compound, symmetry, theory, states at Fermi level with spin-orbit coupling [per eV per atom]
Am2SnS5, Pbam, r2SCAN meta-GGA, 0.88
NbW3Mo8, "Cmmm, orthorhombic", r2SCAN meta-GGA, 0.46